Simulation summary

Within r²SCAN, a Zn atom (bonded to 3 O and 1 H; to 4 O without the defect; 1.67 Å from the defect) at an O vacancy holding one H (charge +1; as H on metal; the missing O was bonded to 2 Ga and 1 Zn; nearest metals Zn at 2.2 Å, Ga at 2.2 Å, Ga at 2.4 Å, Zn at 2.8 Å and Ga at 3.2 Å) in amorphous InGaZnO4 (remark: such values missed their lab check; a learned potential made the glass) is found to have a quadrupole coupling C_Q of ⁶⁷Zn of 18.7 MHz and a field-gradient asymmetry η of 0.71. A C atom (bonded to 2 O and C) of intact adsorbed tBuCOOH on SiO₂ (amorphous, dried, strained and exposed Si, free OH: 1.4/nm²) (coverage = 0.69/nm2) was studied in PBEsol ΔSCF on r2SCAN+rVV10 geometries (remark: not checked against measurements; one small patch, and a learned potential made the glass; the surface is metastable, as it has a lower form; at best metastable, as a reacted form is lower; less sure, as electrons probably drifted into a level that the hole pulls down), where its core-level C 1s binding-energy shift (relative to C bonded to 2 O and C in gaseous tBuCOOH) equals 0.94 eV.